Calculated properties

r²SCAN+U gives Li4Mn3OF11 [P1] a magnetic moment per atom of 0.0 μB/atom.
DFT (r2SCAN) predicts that Cs2GeSb4Zn3 [C222, #21] has a magnetic moment per atom of 0.0 μB/atom.
DFT (r2SCAN) gives Fe3Ni8 [Cmmm, #65] a magnetic moment per atom of 1.4 μB/atom.
hybrid DFT (HSE06) predicts that CdO48Sn16Sr15 [I-42m, #121] has a magnetic moment per atom of 0.0 μB/atom.
DFT (r2SCAN) predicts that Ga3RhY3 [Cmcm, #63] has a magnetic moment per atom of 0.0 μB/atom.
DFT (r2SCAN) predicts that Pb15TiO17 [Pmm2] has a magnetic moment per atom of 0.0 μB/atom.
DFT (r2SCAN) predicts that AlFe6Ge [P4/mmm, #123] has a magnetic moment per atom of 1.4 μB/atom.
DFT-PBEsol gives C4GaTi8 [I4/m, #87] a magnetic moment per atom of 0.0 μB/atom.
DFT (r2SCAN) gives LaO4Sc2 [Cmcm, #63] a magnetic moment per atom of 0.0 μB/atom.
PBE0 predicts that FeO32Y15 [Cm, #8] (remark: the magnetic order is undecided) has a magnetic moment per atom of 0.1 μB/atom.
DFT (r2SCAN) gives AlSe2Y4 [I4/mmm, #139] a magnetic moment per atom of 0.0 μB/atom.
r²SCAN+rVV10 gives Bi2SiO5 [Cmc21] a magnetic moment per atom of 0.0 μB/atom.
DFT (r2SCAN) gives Hf6N4Zn [Cmcm, #63] a magnetic moment per atom of 0.0 μB/atom.
DFT (r2SCAN) gives O48Sc7TcW12 [P1, #1] (remark: the magnetic order is undecided) a magnetic moment per atom of 0.0 μB/atom.
revTPSS gives B2 RhGa [Pm-3m] a magnetic moment per atom of 0.0 μB/atom.
r²SCAN+rVV10 gives CuGeY2 [Amm2, #38] a magnetic moment per atom of 0.0 μB/atom.
DFT-PBEsol predicts that Cr7Mo [R-3m, #166] has a magnetic moment per atom of 0.0 μB/atom.
DFT (r2SCAN) gives CuNb3O8 [P2_1/c, #14] a magnetic moment per atom of 0.0 μB/atom.
hybrid DFT (HSE06) gives B4O7Pb [Pmn2_1, #31] a magnetic moment per atom of 0.0 μB/atom.
r²SCANh predicts that Cu12NO16P3 [P3m1, #156] has a magnetic moment per atom of 0.0 μB/atom.
DFT (r2SCAN) gives Ga2TeS2 [I41md] a magnetic moment per atom of 0.0 μB/atom.
r²SCAN+rVV10 predicts that BaAc5Te8 [I-4] has a magnetic moment per atom of 0.0 μB/atom.
DFT (r2SCAN) gives GeO6Ti2 [P4_2/mnm, #136] a magnetic moment per atom of 0.0 μB/atom.
DFT (r2SCAN) predicts that Sr3Hg2Sn3 [Cmcm] has a magnetic moment per atom of 0.0 μB/atom.
DFT-PBEsol predicts that NdScSi [I4/mmm, #139] (remark: 4f moments left out; the magnetic order is undecided) has a magnetic moment per atom of 0.2 μB/atom.
DFT (r2SCAN) predicts that CuGa2Ti3 [Cmmm, #65] has a magnetic moment per atom of 0.0 μB/atom.
hybrid DFT (HSE06) predicts that CuF6Sb [Fm-3m, #225] has a magnetic moment per atom of 0.0 μB/atom.
rev-vdW-DF2 predicts that O3Rb2Sn2 [R-3m, #166] has a magnetic moment per atom of 0.0 μB/atom.
r²SCAN+rVV10 gives Ti2Ni-type Hf2Rh a magnetic moment per atom of 0.0 μB/atom.
r²SCANh gives Bi7Cd16GaO48Sb8 [R3, #146] a magnetic moment per atom of 0.0 μB/atom.
HSE06+D3 predicts that chalcopyrite BeGeP2 has a magnetic moment per atom of 0.0 μB/atom.
DFT (r2SCAN) gives La2AgSe [Cmcm] a magnetic moment per atom of 0.0 μB/atom.